Computed values

## PtB (I4/mmm), +3.6% shear strain between [110] and [001]
HSE results
calculated E_gap: 0.00 eV

## Hf2Ti2SnS10 (C2/m, no. 12), at 2 GPa
r2SCAN+D3(BJ) results
atomic volume: 20.2 Å³ per atom

## Nb4MoGa (P4/mcc, no. 124)
r2SCAN+rVV10 results
density of states within about 0.4 eV of the Fermi energy: 1.005 states/eV per atom

## Ta3Zr2Fe2 (C2/m), -1.2% biaxial strain in the (001) plane
r²SCAN results
atomic volume: 17.2 Å³ per atom

## calcium metavanadate (C2/m, no. 12), -1% uniaxial strain along [010]
r²SCAN results
total energy per atom referenced to zero strain: 0.714 meV per atom
σ (uniaxial, tension positive): -1.561 GPa

## EuSrTi2O6 (I-42m, no. 121), at 4 GPa
PBEsol+SOC results
density of states within about 0.2 eV of the Fermi energy: 0.811 states/eV per atom
maximum site-projected spin moment: 6.377 Bohr magnetons
largest orbital moment magnitude on any atom: 0.560 Bohr magnetons

## cesium hexaiodotitanate double perovskite
N12 results
remark: doubtful
static εr: 10.8

## Al2B4As3PSb2 (Cm, no. 8)
DFT-LDA results
calculated minimum direct band gap: 0.631 eV